With rev-vdW-DF2, we obtain for a single Au adatom on θ-TaN(0001), with a full layer of NH in the places of the next N (remark: an idealized termination) a nearest H neighbor distance in the transition-state geometry of the most favorable hop of 2.20 angstrom, a zTS − z_top(clean) for the lowest-barrier hop of 1.80 angstrom, a q_Bader(TS), lowest-barrier hop of -0.48 e and an absolute Hirshfeld spin moment of the adatom at the saddle point of the easiest hop of 0.00 μ_B.
With r2SCAN+rVV10, we obtain for Cu/Ru(0001) (single adatom, 1 ML H in fcc hollows) a nearest H neighbor distance in the transition-state geometry of the most favorable hop of 1.63 angstrom, a zTS − z_top(clean) for the lowest-barrier hop of 1.00 angstrom, a q_Bader(TS), lowest-barrier hop of 0.32 e and an absolute Hirshfeld spin moment of the adatom at the saddle point of the easiest hop of 0.00 μ_B.
With r2SCAN+rVV10, we obtain for a single Mn adatom on Si(111), with one H on each top Si atom (remark: the adatom is metastable, as it's lower once it enters or rearranges the surface) a shortest interatomic distance to H at the equilibrium adsorption site (lowest in energy) of 1.76 angstrom, an adatom z coordinate at its ground-state site, with the clean surface's topmost atom at z = 0 of -0.18 angstrom and a Hirshfeld spin moment (absolute value) of the adsorbed atom at its global-minimum adsorption site of 3.09 μ_B.
With r2SCAN+rVV10, we obtain for a single Cu adatom on 4H-SiC(0001), with one H on each top Si atom a nearest H neighbor distance in the transition-state geometry of the most favorable hop of 1.75 angstrom, a zTS − z_top(clean) for the lowest-barrier hop of 0.87 angstrom, a q_Bader(TS), lowest-barrier hop of 0.06 e and an absolute Hirshfeld spin moment of the adatom at the saddle point of the easiest hop of 0.64 μ_B.